We ran HSE06 ΔSCF on r²SCAN geometries on a Ga atom (neighbours O at 1.85, 1.85 and 1.87 Å; H at 1.59 Å; nearest metal Ga at 3.03 Å; 1.59 Å from the defect) at an O vacancy holding two H (charge 0; as two H on metals; the missing O was bonded to 1 In and 2 Ga; nearest metals Ga at 2.0 Å, Ga at 2.0 Å, In at 2.4 Å, Zn at 2.9 Å and Zn at 3.0 Å) in InGaZnO4 in the amorphous state (remark: not checked against measurements; a learned potential made the glass) and found that its XPS chemical shift ΔEb of the Ga 2p level relative to its mean in the defect-free film is 0.15 eV.